{"compound": "Zn4P6N12S", "space_group": "I-43m", "system": "interstitial H", "method": "r2SCAN with HSE06 band edges", "ZPL energy for hole capture by the -1 charge state [eV]": 3.31, "Franck–Condon relaxation energy on hole trapping by the -1 charge state [eV]": 1.82, "luminescence band maximum for radiative capture of a hole by the defect with charge -1 [eV]": 1.49, "emission bandwidth at 300 K for hole capture by a center of charge -1 [eV]": 0.87}
{"compound": "Sr2GaTaO6 (strontium gallium tantalate)", "space_group": "I4/m", "system": "tantalum-on-gallium antisite defect (Ta_Ga)", "method": "DD-RSH-CAM", "ε(+2/+1) − Ev [eV]": 5.34, "Ec − ε(+2/+1) [eV]": 1.64, "ε(+1/0) − Ev [eV]": 5.68, "Ec − ε(+1/0) [eV]": 1.29, "ε(0/-1) − Ev [eV]": 5.90, "Ec − ε(0/-1) [eV]": 1.08}
{"compound": "post-perovskite calcium iridate", "system": "calcium diffusion via vacancies, path: the easiest", "method": "r2SCAN on a learned potential's paths", "migration energy ΔEm [eV]": 1.34}
{"compound": "wollastonite-2M (monocalcium silicate)", "method": "r2SCAN with HSE06 band edges", "remark": "only lower bounds", "p-type pinning level above the valence band edge [eV]": 1.03}
{"compound": "SO3 (sulfur(VI) oxide)", "space_group": "P21/c", "system": "(100) facet, top layer half a plane of O, then half a plane of S, half a plane of O, half a plane of S, half a plane of O and 2 O", "method": "r2SCAN+rVV10", "specific surface energy [J m⁻²]": 0.20}
{"compound": "TmAgSe₂", "space_group": "P2₁2₁2₁", "system": "Tm-on-Ag antisite", "method": "r2SCAN with HSE06 band edges", "remark": "further charges may be stable", "N_unpaired (excluding 4f, q = +2)": 0.00, "N_unpaired (excluding 4f, q = +1)": 1}
{"compound": "ZnInGaO4 (IGZO)", "space_group": "Cmcm", "system": "(001) facet, top layer half a plane of InO2, then ZnGaO2", "method": "r2SCAN meta-GGA", "change in distance of the outermost In atoms from the slab midplane on relaxation [Å]": -0.28}
{"compound": "CdZnSe2", "space_group": "P-4m2", "system": "substitutional indium impurity at the cadmium site (In_Cd)", "method": "r2SCAN+rVV10 with HSE06 band edges", "ε(+1/0) − Ev [eV]": 1.82, "Ec − ε(+1/0) [eV]": 0.02}
{"compound": "CdSiAsP", "space_group": "I212121", "system": "(110) surface, ending in P over CdSi, from the bulk band edges", "method": "r2SCAN meta-GGA", "CBM depth below vacuum [eV]": 3.86}
{"compound": "Ba5Sb3", "space_group": "P63/mcm", "system": "(10-11) surface, ending in half a plane of Ba over Sb, Ba, BaSb, Ba, Sb, 2 Ba and Sb, from the bulk band edges", "method": "HSE06 hybrid DFT", "E_vac − E_VBM [eV]": 2.76}
{"compound": "SrIn2O4", "space_group": "Pnma", "system": "Sr vacancy", "method": "HSE06 hybrid DFT", "ε(+3/+2) − Ev [eV]": 0.42, "Ec − ε(+3/+2) [eV]": 3.06, "ε(+2/+1) − Ev [eV]": 0.72, "Ec − ε(+2/+1) [eV]": 2.76, "ε(+1/0) − Ev [eV]": 0.87, "Ec − ε(+1/0) [eV]": 2.61}
{"compound": "Ca3Al2P4", "space_group": "C2/c", "system": "calcium diffusion via vacancies, ion charge: 2, path: the easiest that leads in all three directions", "method": "r2SCAN on a learned potential's paths", "3D migration barrier [eV]": 1.77}
{"compound": "wurtzite gallium mononitride", "space_group": "P63mc", "system": "complex formed by a substitutional indium impurity at the gallium site and a substitutional zinc impurity at the gallium site (In_Ga–Zn_Ga)", "method": "HSE06 hybrid DFT", "ε(0/-1) − Ev [eV]": 0.39, "Ec − ε(0/-1) [eV]": 2.81}
{"compound": "C13H11ClCuN3", "space_group": "Cmc21", "system": "substitutional oxygen impurity at the chlorine site (O_Cl), in equilibrium with the phases into which the crystal would decompose", "method": "r2SCAN+rVV10 with HSE06 band edges", "remark": "further charges may be stable", "ΔEf(q = 0) with the Fermi energy at the VBM [eV]": 0.88, "ΔEf(q = -1) with the Fermi energy at the VBM [eV]": 2.90}
{"compound": "CdAlSbSe(11-20)", "space_group": "R3m", "system": "top layer CdAlSbSe, then CdAlSbSe", "method": "r2SCAN+rVV10", "change in distance of the outermost Sb atoms from the slab midplane on relaxation [Å]": 0.35, "change in distance of the outermost Al atoms from the slab midplane on relaxation [Å]": -0.53, "change in distance of the outermost Se atoms from the slab midplane on relaxation [Å]": 0.08, "change in distance of the outermost Cd atoms from the slab midplane on relaxation [Å]": -0.55}
{"compound": "4H-carborundum", "space_group": "P63mc", "system": "complex formed by a substitutional chlorine impurity at the carbon site and a substitutional phosphorus impurity at the carbon site (Cl_C–P_C)", "method": "HSE06 hybrid DFT", "remark": "at or just beyond a band edge in HSE06", "ε(-1/-2) − Ev [eV]": 3.23, "Ec − ε(-1/-2) [eV]": -0.09}